First-principles data

Pt8Al (I4/mmm), -1% strain applied along the [001] axis | DFT-r2SCAN | lattice constant a 8.358 Å | lattice constant c 3.875 Å | density 19.48 g/cm³ | mean distance to the nearest neighbour 2.728 Å | shortest distance from Pt to its first shell of neighbours 2.710 Å | longest distance from Pt to its first shell of neighbours 2.855 Å